[PBE] orthorhombic Mg2ZnHgSeTe3 (space group #39): crystal density = 5.056 g/cc, mean NN distance = 2.659 Å, lattice parameter a = 9.000 Å, b lattice parameter = 9.007 Å, lattice parameter c = 12.58 Å, mean interatomic distance between mercury and its 4 nearest neighbouring atoms = 2.849 Å